Simulation summary

Within HSE06, the (1 0 0) facet of Cs2RbI3 (cesium rubidium iodide) in #71 (slab thickness = 10.6 Å) is found to have a surface energy of 0.1 J/m².
Within optB88-vdW, Nb9Bi2S16 (niobium bismuth sulfide) in #8 (middle one of the dopant pairs) (remark: doubtful: it includes the strain energy of another functional's geometry) is found to have an interaction energy of the pair (negative for attraction) of 0.089 eV.
A neutral N monovacancy (VN) (site 3 of 7) in HfZr5NbN7 (hafnium zirconium niobium nitride) in #160 (supercell size: 42 atoms) was studied in r²SCAN+SOC, where its density of states within about 0.4 eV of the Fermi level equals 0.314 states/eV per atom.
Within PBEsol, a neutral Te vacancy (next to 3 Pb) in a sheet of PbZnTe2 (36-atom cell) (remark: doubtful) is found to have an electron affinity of 4.5 eV.